Calculated properties

optB88-vdW//rev-vdW-DF2 gives the dissociation step *Ir(C₂H₄)₂ → *Ir(C₂H₄) + *C₂H₄ on the (100) facet of Ir (remark: this method puts whole depositions too far uphill; a bond is so stretched that an adsorbate may be little more than its pieces) a reaction energy for separately adsorbed reactants and products of -0.28 eV.
RPBE//rev-vdW-DF2 predicts that the reaction Rh(CH2CHCH2)3* → Rh(CH2CHCH2)2(CH2CHCH)* + H* on Rh(111) (remark: this method puts whole depositions too far uphill) has a reaction energy for separately adsorbed reactants and products of -1.37 eV.
HSE06-D3(BJ)//r²SCAN+rVV10 predicts that the reaction In(CH3)2* → InCH3* + CH3* (decomposition of an adsorbed fragment; the group's CH3 moves to a surface Ge atom that is three or more bonds from its site, and its In atom bonds to a surface Ge atom that is two bonds from its site) at the two atoms of one dimer (Ge-In(CH3)2 and Ge-CH3) on otherwise clean Si(001)-2×1, with its top layer of Ge (2.36 nm² cell) (remark: not checked against measurements) has an E_rxn to the product, at the best site located of -1.13 eV.
RPBE//r²SCAN+rVV10 gives the reaction SiCl2* → SiCl* + Cl* (decomposition of an adsorbed fragment; the group's Cl moves to a surface Ge atom that is two bonds from its site) bridging the two atoms of one dimer (Ge and Ge) on Ge(001) 2×1 surface without co-adsorbates (2.56 nm² cell) (remark: not checked against measurements) a reaction energy of 0.29 eV.
r²SCAN+rVV10//rev-vdW-DF2 predicts that the reaction Al(EtCp)Cl2* → AlCl2* + (EtCp)* on Al-terminated NiAl(100) (remark: this method puts whole depositions too far uphill; an adsorbate's ring lies on the surface, and has nearly left its metal) has a reaction energy for separately adsorbed reactants and products of -0.30 eV.
RPBE//rev-vdW-DF2 predicts that the reaction Ru(CH3NC(CH3)NCH2)* → Ru* + CH3NC(CH3)NCH2* on Al/Ru-terminated RuAl(110) (remark: this method puts whole depositions too far uphill) has a reaction energy for separately adsorbed reactants and products of 0.26 eV.
RPBE//rev-vdW-DF2 gives the reaction CH3C(CH2)CH2* → CH3C(CH)CH2* + H* on Al/Cu-terminated η2-CuAl(001) (axes b < c < a) (remark: not checked against measurements) a reaction energy for separately adsorbed reactants and products of 0.46 eV.
r²SCAN+rVV10//rev-vdW-DF2 gives the dissociation of adsorbed CpH into adsorbed Cp and H on the Al-terminated Ni₂Al₃(10-11) surface (remark: not checked against measurements) a reaction energy for separately adsorbed reactants and products of -0.09 eV.
RPBE//rev-vdW-DF2 predicts that the reaction ZrHCp2Cl* + H* → ZrCp2Cl* + H2* on Al-terminated D023-ZrAl3(110) (remark: this method puts whole depositions too far uphill) has a reaction energy for separately adsorbed reactants and products of 0.59 eV.
r²SCAN+rVV10//rev-vdW-DF2 predicts that the reaction CH3CH(CH3)NC(CH2)NCH(CH3)CH3* → CH3CH(CH3)NC(CH)NCH(CH3)CH3* + H* on Co/Si-terminated CoSi2(110) (remark: not checked against measurements) has a reaction energy for separately adsorbed reactants and products of -0.27 eV.
rev-vdW-DF2//r²SCAN+rVV10 gives the etch step *AsH + HCl(g) → Cl (on 1 Ga) + *AsH-H (HCl splitting its H-Cl bond) on GaAs(110), with one OH on each top Ga and one H on each top As (1.35 nm² cell) (remark: not checked against measurements; the surface is metastable, as it has a lower form) a reaction energy from the separated reactants to the product of 0.00 eV.
r²SCAN+rVV10//rev-vdW-DF2 gives the reaction Cu(dmap)2* → Cu(CH3N(CH3)CH2C(CH3)O)(dmap)* + H* on Al/Cu-terminated θ-CuAl2(101) (dmap: 1-dimethylamino-2-propoxide) (remark: this method puts whole depositions too far uphill; a bond is so stretched that an adsorbate may be little more than its pieces) a reaction energy for separately adsorbed reactants and products of 0.66 eV.
rev-vdW-DF2//r²SCAN+rVV10 gives the reaction Ru(dmbd)(CO)3 → Ru(dmbd)(CO)2* + CO* (dissociative adsorption; dmbd = 2,3-dimethylbutadiene) on bare W(110) (1.13 nm² cell) (remark: not checked against measurements) a ΔE_rxn from the separated reactants to the product, at the most favourable site found of -5.47 eV.
r²SCAN+rVV10//rev-vdW-DF2 gives the reaction Co(CH2CHCH2)(CO)3* → Co(CO)3* + CH2CHCH2* on Co(0001) (remark: this method puts whole depositions too far uphill; a ligand is bound by another atom than usual; its magnetic state may differ from rev-vdW-DF2's) a reaction energy for separately adsorbed reactants and products of -0.93 eV.
rev-vdW-DF2//r²SCAN+rVV10 predicts that the etch step (*Si)(*SiH)2Si• + XeF2(g) → (*Si)(*SiH)2SiF + XeF(g) (the dangling bond taking F from XeF2) on H-terminated Si(110) (one H per surface Si atom) (1.25 nm² cell) (remark: not checked against measurements; other bonds change too) has a net energy change from isolated reactants to isolated products of -2.98 eV, an E(adsorbed products) − E(separated reactants) of -5.75 eV and an energy required to desorb the volatile reaction product of 2.77 eV.
RPBE//rev-vdW-DF2 gives the reaction H2O* + O* → 2 OH* on Ni-terminated δ-Ni2Si(100) (axes b < a < c) precovered with 15.3 Si per nm² (1.05 nm² cell) (remark: not checked against measurements) a reaction energy for separately adsorbed reactants and products of -0.40 eV.